Calculated properties

DFT-LDA gives CFeY2 in No. 71 (non-spin-polarized) (remark: doubtful: it includes the strain energy of another functional's geometry) an E − E_FM (reference started ferromagnetic) of -4.61 meV per Fe atom.
r²SCAN+D4 gives C2HCl5 in No. 62 (under 0.5 GPa pressure) a theoretical bandgap energy of 4.8 eV.
HISS gives AgMnSe4SnZn in No. 5 (120° spin spiral) a largest on-site spin moment of 4.309 μ_B.
r2SCAN meta-GGA predicts that CoH6Rb3 in No. 225 has a ΔE_f of -0.3 eV atom⁻¹.
rVV10 gives a sheet of NbS2 (+2% uniaxial strain in its plane, at right angles to a shortest lattice vector) a N(E) within ~0.2 eV of E_F of 0.680 states/eV per atom, an energy difference ΔE with respect to the unstrained lattice of 2.978 meV per atom and a uniaxial membrane stress (negative in compression) of 1.485 N/m.
GW (G0W0 from r²SCAN) predicts that GeHfS4 in No. 88 has a theoretical minimum direct energy gap of 1.581 eV.
revTPSS predicts that Nd2FeCoO6 in P4/mmm (at 10 GPa) (remark: doubtful: the cells may be in different spin or electronic states, so their differences needn't come from the stated change) has a N(E) within ~0.2 eV of E_F of 0.526 states/eV per atom, an electron spin polarization in an energy window around E_F of -7.18 % and a largest on-site spin moment of 2.836 μ_B.
MACE-MPA-0 (machine-learned potential) predicts that FeIr4Al3 in P4/mmm has a min. optical phonon freq. at Γ (imag. as negative) of 96.59 cm⁻¹.
DFT-LDA gives ordered PtGe0.5Si0.5 in No. 129 a N(E) within ~0.2 eV of E_F of 0.177 states/eV per atom.
r²SCAN+rVV10 gives ordered In2SSe1.5Te0.5 in No. 6 (under 4.5 GPa pressure) a R at 589 nm of 31.98 %, a refractive index at 589 nm of 3.528, an extinction coefficient at 589 nm of 0.495, a refractive index at 193 nm of 1.909 and an extinction coefficient at 193 nm of 2.183.
DFT (PBEsol) predicts that AlGa6N6Sb in No. 160 has an average volume per atom of 13 Å^3/atom.
OFR2 gives Fe5Si in P-62m (+1% biaxial strain in the (0001) plane, other dimensions held) (remark: doubtful) an energy difference ΔE with respect to the unstrained lattice of 4.421 meV per atom and a half-trace of the in-plane stress tensor (compression negative) of 1.482 GPa.
MS-B86bl gives CrFe3 in No. 223 (remark: doubtful) a N(E) within ~0.2 eV of E_F of 0.608 states/eV per atom, an electron spin polarization in an energy window around E_F of -25.17 % and a largest on-site spin moment of 2.563 μ_B.
MACE-MPA-0 (machine-learned potential) predicts that BaGe2Ni in No. 63 (keeping the CaNiGe2 lattice) has a bulk modulus of 130 GPa.
DFT (PBEsol) predicts that NiPt3Si8 in No. 221 (+2.4% (110) biaxial strain) (remark: doubtful) has a refractive index at 589 nm of 3.562 and an extinction coefficient at 589 nm of 2.242.
v2-sregTM gives 4H-ZnS in P63mc a photon energy at which the absorption coefficient reaches 10 μm⁻¹ of 3.852 eV, a R at 589 nm of 19.91 %, a refractive index at 589 nm of 2.611, an extinction coefficient at 589 nm of 0.000, a refractive index at 193 nm of 2.462 and an extinction coefficient at 193 nm of 2.175. Experiment gives ZnS (phase not stated) a refractive index of 2.35 (visible to near-IR).